DFT results

formula  space group  case  theory  remark  result  measured
Si3AsP2Cl3  P31m  -  r2SCAN  -  calculated Eg^dir 3.03 eV  -
Cs3TlCl4  Pm-3m  -  r2SCAN  -  average electron effective mass 0.85 m_e  -
Pb2CuIn3S7  Cm  -  r2SCAN  without LO-TO splitting  highest phonon wavenumber at q = 0 (without LO–TO splitting) 319 cm^-1  -
CdSiN2  I-42d  -  HSE06  -  magnetization M 0.00 μB/atom  -
ZrNI  Ama2  -  r²SCAN+rVV10  -  magnetization M 0.00 μB/atom  -
TiPN3  Cc  -  DD-r²SCANH  -  calculated energy band gap 3.75 eV  -
LuPaO4  P4/mmm  temperature: 300  r2SCAN  -  4ph scattering rate Γ_4ph normalised by the total rate for heat-carrying modes at 300 K (BTE with r2SCAN force constants) 4 %; phonon mean free path at 50% cumulative lattice thermal conductivity at 300 K (BTE, r2SCAN) 8.6 nm  -
fluoroperovskite CsCaF3  -  temperature: 300  Boltzmann equation in PET-MAD, on a structure that the potential relaxed and DFT didn't  -  κC/(κP + κC) at 300 K (phonon BTE, ML potential) 9 %; τ_4ph⁻¹/τ_tot⁻¹ for heat-carrying phonons at T = 300 K (machine-learned potential, Boltzmann equation) 18 %; phonon MFP at 50% of cumulative κL at 300 K from the Boltzmann transport equation with an MLIP 5.3 nm  -
CaMgPd  P4/nmm  wavelength: 800, thickness: 10  PBEsol, from the optical spectrum  -  ωp,intra 4.51 eV  -
ZnAs2  I4_122  -  r2SCAN  -  calculated energy band gap 0.71 eV  ZnAs2 (P21/c): band gap = 0.9 eV (298 K)
YAsPoTe3  P4mm  -  r²SCAN+D4  -  volume per atom 29.8 Å³/atom  -
Ba2CdAs2  Cmc2_1  -  r²SCAN+rVV10  -  εs 17.1  -
Zr5AlSb2  I4/mcm  -  r²SCAN+rVV10  -  maximum plasma energy ħω_p 3.94 eV; plasma frequency anisotropy ωp,max/ωp,mid 2.1  -
ErCuSi  P6_3/mmc  -  PBEsol, Reuss's bound at 300 K  -  PBEsol-calculated K_Reuss at 300 K 98 GPa  -
NbTe  P-6m2  -  r²SCAN+rVV10  -  magnetization M 0.00 μB/atom  -
ThTe3  Cmcm  -  rev-vdW-DF2  -  volume per atom 31.7 Å³/atom  -